| compound | system | method | remark | core-level Ir 4f binding-energy shift (relative to Ir on Al's site at charge 0) [eV] | initial-state part of the Ir 4f shift (relative to Ir on Al's site at charge 0) [eV] | final-state (screening) part of the Ir 4f shift (relative to Ir on Al's site at charge 0) [eV] |
|---|---|---|---|---|---|---|
| α-Al2O3 | Ir interstitial (Ir_i), charge +3, atom: Ir with 6 O at 1.98 to 2.08 Å and 2 Al at 2.26 to 2.56 Å, part of the defect | r2SCAN ΔSCF | such values missed their lab check, which had only other elements; metastable, as the same atoms form a lower defect; the frozen core may make Ir's shifts too large | 1.93 | 2.01 | -0.08 |